First-principles data

PBEsol run on t-ZrO2:Si (P42/nmc, Si/total cations = 12.5%, dopants grouped on neighboring cation sites), stress-free, Zr28Si4O64 cell (remark: the same calculation in r2SCAN+rVV10 missed its lab check; the monoclinic phase is strongly distorted; the tetragonal cell is distorted, and is tetragonal only on average) finished: E − E_mono = -21.2 meV per formula unit